BaLiS3Sc (space group Cmcm, #63) was studied in HSE06, where its highest vibration at Γ, without the longitudinal shift, in HSE06 equals 469 cm⁻¹, its scattering efficiency of the strongest Raman line between 150 and 450 cm⁻¹ in HSE06 equals 155.2 10⁻⁹ per cm and steradian, its scattering efficiency of all the Raman lines between 150 and 450 cm⁻¹, longitudinal ones aside, in HSE06 equals 401.4 10⁻⁹ per cm and steradian, its share of the strongest Raman line between 150 and 450 cm⁻¹ in the spectrum's area, in HSE06 equals 32 % and its strongest Raman line between 150 and 450 cm⁻¹ in HSE06 equals 164 cm⁻¹.
kagome-staircase Ni3O8V2 was studied in r2SCAN+U, with HSE06's ε∞, where its static dielectric constant equals 9.3.
Within PBEsol, for the best-conducting or the mean polarisation, GeLi2Pd (space group F-43m, #216) (wavelength: 633, thickness: 10) is found to have an energy of the lowest plasmon for the best-conducting or the mean polarisation of 2.77 eV.
Within r2SCAN, CaCd3O4 (space group Imm2, #44) is found to have a bulk modulus of 112 GPa.
Within r2SCAN, GaPrZn (space group P6_3/mmc, #194) is found to have a density of 6.81 g/cm³, an energy above competing phases of 18 meV/atom and a states at Fermi level of 0.38 per eV per atom.
AgIn2AsS2 (space group I-4m2) was studied in Boltzmann equation in r2SCAN+rVV10, where its share of the lattice thermal conductivity that is tunnelling between modes at 300 K by the Boltzmann equation in r2SCAN equals 6.58 %, its ratio of the best direction's lattice thermal conductivity to the worst's at 300 K by the Boltzmann equation in r2SCAN equals 2.70, its lattice thermal conductivity in its worst direction at 300 K by the Boltzmann equation in r2SCAN equals 0.67 W/(m K), its mean width of the phonons, as a share of their frequency, at 300 K by the Boltzmann equation in r2SCAN equals 3.18 % and its mean lattice thermal conductivity at 300 K by the Boltzmann equation in r2SCAN equals 1.42 W/(m K).
GePdTi (space group P-62m, #189) was studied in r2SCAN, where its ratio of the second-greatest to the greatest of the three principal plasma energies equals 0.67, its share of sunlight that a flat surface absorbs equals 46 %, its transmittance of daylight through a film 10 nm thick equals 23 %, its plasmonic quality −ε1/ε2 at 633 nm equals 0.00, its reflectance at 633 nm equals 49 % and its contrast of the reflectance between polarisations at 633 nm equals 2 points.
Within r2SCAN, Sc5Se5Si (space group Cm, #8) is found to have a density of 4.42 g/cm³, an energy above competing phases of 39 meV/atom, a cohesive energy of 5.12 eV/atom and a states at Fermi level of 0.26 per eV per atom.
GaHf4N2 (10-11) (space group P6_3/mmc, #194) was studied in r2SCAN, where its surface energy equals 1.88 J/m2.
BiO6PdSb (space group P312, #149) was studied in HSE06, where its computed band gap equals 1.90 eV.
Within derived from Eliashberg theory (on r2SCAN's linear response, with PBEsol's spin-orbit correction), La5GaTe4 (space group I4/m) is found to have a thermodynamic critical field at 0 K of 0 mT.
GeO3Sr (space group P2_1/c, #14) was studied in r2SCAN, where its formation energy equals -2.50 eV/atom.
Within r2SCAN, the (112) surface of Na3CuO2 (space group Ibam) is found to have an ionization potential of 2.45 eV.
The (111) surface of B2 ScAg (space group Pm-3m) was studied in r2SCAN, where its surface energy equals 1.35 J/m2.
LiOsGe4 (space group I4/mcm) was studied in r2SCAN, where its magnetic moment equals 0.00 μB/atom.
Within rev-vdW-DF2, CuHf (space group Cmcm, #63) is found to have a magnetic moment of 0.00 μB/atom.
Within DFT (HSE06), ilmenite-type MnO3Ti (start: HSE06) is found to have a band gap of the HSE06 run from which G0W0 starts of 3.58 eV.
As4MgSn2Zn (space group I-4, #82) (gap: own, wavelength: 365, period: 100, width: 30, height: 150) was studied in Meep, on r2SCAN+rVV10, where its wire-grid extinction ratio at 365 nm equals 26.9 dB and its wire-grid transmittance at 365 nm equals 66 %.
C4TaZr3 (space group Pm-3m, #221) was studied in r2SCAN with the coupling to phonons, where its Sommerfeld coefficient γ in r2SCAN equals 5.45 mJ/(mol K²).
Within r2SCAN, HfTi4N4 (space group C2/m) is found to have a formation energy of -1.76 eV/atom.
Within isotropic Eliashberg theory in r2SCAN, HfN3Ti2 (space group Immm, #71) is found to have a superconducting temperature by isotropic Eliashberg theory of 11.0 K.
Within r2SCAN, Be2GeN4Si (space group I-4, #82) is found to have a density of 4.15 g/cm³, an energy above competing phases of 7 meV/atom and a cohesive energy of 5.49 eV/atom.
Within r2SCAN, Ga5Ni2Y (100) (space group Immm, #71) (spin-restricted) is found to have a surface energy of 1.28 J/m2.
Within r2SCAN+U, FeMn2O6Ta (space group R3, #146) is found to have a magnetic moment of 0.50 μB/atom.
Within r2SCAN+U, for one domain at 0 K, Cs3F8V (space group P6_3mc, #186) is found to have a size of the longitudinal piezoelectric coefficient d along c of 10.1 pC/N.
Cu2MgSnTe4 (space group I-42m) (temperature: 600, carriers: holes, doping: 19) was studied in AMSET, without screening, in r2SCAN with spin-orbit coupling, where its mobility of holes at 600 K by AMSET equals 84 cm²/(V s), its Seebeck coefficient with 10¹⁹ holes per cm³ at 600 K by AMSET equals 294 μV/K and its peak power factor with holes at 600 K by AMSET equals 26.8 μW/(cm K²).
Within r2SCAN, FeSi3 (space group P2_1/m, #11) is found to have a density of 4.27 g/cm³, an energy above competing phases of 127 meV/atom, a cohesive energy of 4.75 eV/atom and a states at Fermi level of 0.13 per eV per atom.
Within r2SCAN, Al2Cu5Pd (space group P4/mmm, #123) is found to have a formation energy of -0.29 eV/atom.
Within r2SCAN+rVV10, the (101) surface of NaRhBi (space group Pnma) is found to have a surface energy of 0.59 J/m2.
AlFe3Y2 (space group R-3m, #166) was studied in r2SCAN, where its formation energy equals -0.12 eV/atom.
Within r2SCAN, Sc2ZrC2 (space group P-3m1) is found to have a formation energy of -0.76 eV/atom.
Within HSE06, Ba4Bi2O (space group I4mm, #107) (temperature: 300) is found to have a lattice thermal conductivity in its best direction at 300 K by the Boltzmann equation in HSE06 of 1.46 W/(m K), a mean lattice thermal conductivity with one isotope of each element at 300 K by the Boltzmann equation in HSE06 of 1.20 W/(m K), a share of the heat-carrying phonons' scattering that is by four-phonon collisions at 300 K by the Boltzmann equation in HSE06 of 14.1 %, a free path beyond which half of the heat is carried at 300 K by the Boltzmann equation in HSE06 of 13.4 nm, a lattice thermal conductivity along a at 300 K by the Boltzmann equation in HSE06 of 1.46 W/(m K) and a lattice thermal conductivity along b at 300 K by the Boltzmann equation in HSE06 of 1.46 W/(m K).